Computed values

1. Ti3NbAl4 (C2/m): PET-OMAD-S (machine-learned potential) energy of formation -0.39 eV/atom